olivine-type Mn2SiS4 | r²SCAN | maximum atomic magnetic moment μ_max: 4.34 μ_B | magnetisation μ0M: 0.00 T | min(E_non-FM) − EFM: -65 meV per magnetic atom
VOCl (space group #87) | r2SCAN+U (remark: the magnetic order is undecided) | maximum atomic magnetic moment μ_max: 1.51 μ_B | magnetisation μ0M: 0.48 T | min(E_non-FM) − EFM: 1 meV per magnetic atom [experiment: VOCl (orthorhombic, Pmmn): ordered moment 1.48 μB (for V, 4 K)]
Mn2B2H (space group #141) | r²SCAN (remark: the magnetic order is undecided) | maximum atomic magnetic moment μ_max: 1.98 μ_B | magnetisation μ0M: 0.00 T | modulus of the electron spin polarization P(EF): 0.00 % | min(E_non-FM) − EFM: 0.0 meV per magnetic atom
Li3Ni3TaO7 (space group R3) | r2SCAN+U | maximum atomic magnetic moment μ_max: 1.66 μ_B | magnetisation μ0M: 0.00 T | min(E_non-FM) − EFM: -34 meV per magnetic atom